Calculated properties

| Compound | System | Theory | Remark | Result |
|---|---|---|---|---|
| free-standing (101) slab of tetragonal (P42/nmc) ZrO2 with 6 cation layers | indexed on a 3.6 × 3.6 × 5.2 Å cell, bare, doped with 1 Si for Zr per 45 Å² cell, dopants in the middle layers | PBEsol on r2SCAN+rVV10 geometries | not checked against measurements | reaction energy for Si doping from alpha-cristobalite, expelling monoclinic-phase ZrO2 0.791 eV per Si; absolute change on doping in the vacuum-level difference between the two faces 0.08 eV |
| free-standing (101) slab of tetragonal (P42/nmc) HfO2 with 6 cation layers | indexed on a 3.6 × 3.6 × 5.2 Å cell, bare, doped with 1 Si for Hf per 45 Å² cell, dopants in the outermost cation layer | r2SCAN+rVV10 | not checked against measurements; the doped film is only metastable | reaction energy for Si doping from alpha-cristobalite, expelling monoclinic-phase HfO2 0.689 eV per Si; ΔE_vac(doped) − ΔE_vac(undoped) with ΔE_vac taken as dopant-side face minus far face 0.13 eV |
| a free-standing (100) film of 6 cation layers cut from polar orthorhombic (Pca21) Hf0.5Zr0.5O2 | polar axis c, Hf and Zr in alternate planes, 1×2 cell, bare, doped with 1 Si for Hf per 51 Å² cell, dopants in the middle layers | r2SCAN on r2SCAN+rVV10 geometries | not checked against measurements; includes the doped film's leaving its phase | reaction energy for Si doping from alpha-cristobalite, expelling monoclinic-phase HfO2 0.172 eV per Si |